According to r²SCAN+rVV10, two-layer PtSe2 in parallel orientation (bottom layer AbC, top layer BcA) (sites lettered from the bottom, anions in capitals) has an interlayer separation measured between the facing planes of atoms of 3.146 Å, a rigid-layer shear mode frequency of 12.4 cm⁻¹ and a rigid-layer breathing mode frequency of 25.8 cm⁻¹.
At the LDA level, bilayer SnS2 (antiparallel, AbC AcB stacking) (at -2% biaxial strain, sites lettered from the bottom, anions in capitals) (remark: not checked against measurements) shows an interlayer separation measured between the facing planes of atoms of 2.832 Å, a Δφ (electrostatic potential in vacuum, above minus below) of 13.8 mV, a rigid-layer shear mode frequency of 21.3 cm⁻¹, a rigid-layer breathing mode frequency of 33.4 cm⁻¹ and an interlayer electrostatic potential difference (top minus bottom, averaged over each layer's atoms) of 15.7 mV.